r2SCAN run on johachidolite (CaAlB3O7) finished: static k value = 11.1
r²SCAN and r²SCAN+rVV10 run on TiS3 [P21/m, No. 11] finished: static k value = 13.5
r²SCAN+U and HSE06 run on Li2CoCl4 [P2/m, No. 10] finished: static k value = 8.4
r²SCAN and r²SCAN+rVV10 run on In2GeTe4 [I-4, No. 82] finished: static k value = 20.5